HSE06+D3 predicts that a sheet of AsO2 (space group Pnma) (1 layer) has a calculated minimum direct band gap of 5.557 eV.

r2SCAN meta-GGA predicts that the hexagonal FSeY(11$\bar{2}$0) surface (space group P6$_{3}$/mmc, hexagonal) (7.9 Å slab) has a calculated minimum direct band gap of 2.584 eV.

r²SCAN+D3(BJ) predicts that the monoclinic Cu$_{2}$HgS$_{3}$SeSi(010) surface (space group Cm, monoclinic) (11.6 Å slab) has a calculated minimum direct band gap of 0.980 eV.

HISS gives a slab model of the (101) surface of CdO (thickness ≈ 10 Å, Hg substituted for the outermost Cd) a calculated minimum direct band gap of 2.979 eV.

HSE06 hybrid DFT predicts that the monoclinic AlGaNSb(010) surface (space group Cc, monoclinic) (11.2 Å slab) has a calculated minimum direct band gap of 1.261 eV.

WC gives the hexagonal BrCs(10$\bar{1}$0) surface (space group P6$_{3}$/mmc, hexagonal) (12.9 Å slab) a calculated minimum direct band gap of 3.902 eV. As measured, bulk BrCs (CsCl type, Pm-3m) has a band gap of 7.3 eV (mostly low-temperature values).

HSE06+D3 predicts that ZrICl (space group C2/m) has a calculated minimum direct band gap of 1.097 eV.

SOGGA gives Ba2CaAg2S4 (space group C2/m) a calculated minimum direct band gap of 1.345 eV.

r²SCAN+D3(BJ) predicts that a sheet of HfSSe (space group P21/m) (2 layers) has a calculated minimum direct band gap of 1.058 eV.

r2SCAN meta-GGA gives tetragonal AsGaIn$_{4}$P$_{4}$ (space group I$\bar{4}$m2, tetragonal) a calculated minimum direct band gap of 0.948 eV.

HISS predicts that the orthorhombic Al$_{2}$SSe$_{2}$(010) surface (space group Imm2, orthorhombic) (11.3 Å slab) has a calculated minimum direct band gap of 3.859 eV.

HSE06 hybrid DFT gives the monoclinic AlBiTe$_{3}$(010) surface (space group P2$_{1}$/m, monoclinic) (12.4 Å slab) a calculated minimum direct band gap of 1.621 eV.

WC gives the trigonal Cd$_{2}$S$_{2}$SeSn(11$\bar{2}$0) surface (space group P3m1, trigonal) (9.9 Å slab) a calculated minimum direct band gap of 0.486 eV.

r2SCAN meta-GGA gives CsKPdH2 (space group I4mm) a calculated minimum direct band gap of 1.525 eV.

DFT-LDA predicts that the (001) surface of GeSiO4 (space group P-421m) (5.6 Å film) has a calculated minimum direct band gap of 3.161 eV.

HSE06 hybrid DFT predicts that the monoclinic RbSTl(110) surface (space group C2/m, monoclinic) (12.6 Å slab) has a calculated minimum direct band gap of 2.001 eV.

HSE06 hybrid DFT predicts that the monoclinic HgSeTe$_{4}$Zn$_{4}$(010) surface (space group Cm, monoclinic) (6.4 Å slab) has a calculated minimum direct band gap of 2.376 eV.

HSE06 hybrid DFT gives the (110) surface of NaTl2AlF6 (space group Fm-3m) (5.9 Å film) a calculated minimum direct band gap of 5.444 eV.

MS1 predicts that monoclinic Ba$_{4}$Cl$_{4}$Si (space group C2/m, monoclinic) has a calculated minimum direct band gap of 0.749 eV.

DFT (PBEsol) predicts that the tetragonal AsIn(001) surface (space group P4$_{2}$/mnm, tetragonal) (4.3 Å slab) has a calculated minimum direct band gap of 1.707 eV. As measured, bulk AsIn (sphalerite, F-43m) has a band gap of 0.36 eV (at Γ).

r²SCAN+D3(BJ) gives a sheet of NbSe2Cl2 (space group P-1) (1 layer) a calculated minimum direct band gap of 1.393 eV.

HSEsol predicts that the (100) surface of Al2BP2As (space group I-4m2) (9.1 Å film) has a calculated minimum direct band gap of 1.160 eV.

HSE12s gives a sheet of In5Ga3Te4Se4 (space group Cm) (2 layers) a calculated minimum direct band gap of 1.379 eV.

HSE06 hybrid DFT predicts that the tetragonal Al$_{2}$O$_{6}$Sr$_{3}$(101) surface (space group I4/mmm, tetragonal) (11.0 Å slab) has a calculated minimum direct band gap of 4.384 eV. Measurements on bulk Al2O6Sr3 (Pa-3) find a band gap of 6.3 eV.